compound  space group  system  theory  result
orthorhombic NiGe  Pnma  (010) surface, 3.5 Å film  PBEsol  electronic DOS in a window of about ±0.4 eV centered on the Fermi energy 0.681 states/eV per atom
CaAu2Cd  Fm-3m  Li substituting for Au, 1 in 16  PBEsol  electronic DOS in a window of about ±0.4 eV centered on the Fermi energy 0.377 states/eV per atom
tetragonal iron indium sulfide  I4₁/amd  Cl-on-S substitution (Cl(S)), site fraction 1/16  LDA  electronic DOS in a window of about ±0.4 eV centered on the Fermi energy 0.423 states/eV per atom; DOS spin polarization near EF -94.44 %; total spin moment per cell 15 μ_B; maximum local spin moment 3.107 μ_B
hexagonal RhFeGe  P6̄2m  -  r2SCAN  electronic DOS in a window of about ±0.4 eV centered on the Fermi energy 0.624 states/eV per atom; DOS spin polarization near EF -68.15 %; maximum local spin moment 2.997 μ_B
hexagonal ZnAu₅Pt₆  P6̄m2  Ag-on-Au substitution (Ag(Au)) (site 2 of 3), doped with 6.67% silver  PBE  electronic DOS in a window of about ±0.4 eV centered on the Fermi energy 0.515 states/eV per atom
hexagonal tantalum carbide  P6₃mc  neutral native Ta interstitial (Taᵢ), periodic cell with 32 atoms  PBEsol  electronic DOS in a window of about ±0.4 eV centered on the Fermi energy 0.397 states/eV per atom
hexagonal WNbS₄  P6̄m2  neutral antisite W on the Nb sublattice (W(Nb)), periodic cell with 24 atoms  GFN1-xTB (tight binding)  electronic DOS in a window of about ±0.4 eV centered on the Fermi energy 0.382 states/eV per atom
rhombohedral nickel carbide  -  Mn-on-Ni substitution (Mn(Ni)), site fraction 1/24  PBEsol  electronic DOS in a window of about ±0.4 eV centered on the Fermi energy 0.612 states/eV per atom; DOS spin polarization near EF -2.02 %; total spin moment per cell 2.3 μ_B